Simulation summary

formula  case  method  remark  size of the quadrupole coupling C_Q of ⁶⁷Zn (mean over 5 sites where that is Zn) [MHz]  size of the quadrupole coupling C_Q of ⁶⁷Zn (lowest of 5 sites where that is Zn) [MHz]  size of the quadrupole coupling C_Q of ⁶⁷Zn (highest of 5 sites where that is Zn) [MHz]  scatter (1σ) of the size of the quadrupole coupling C_Q of ⁶⁷Zn (over 5 sites where that is Zn) [MHz]
amorphous InGaZnO4 of low density (4.75 g/cm³)  nearest metal to an H on metal at an O vacancy holding one H (charge -1; with two electrons trapped on metals)  HSE06 on r²SCAN geometries  such values missed their lab check; a learned potential made the glass; some sites may ionize in a larger cell; most sites are probably less stable than at charge +1  31.9  18.7  52.3  13.4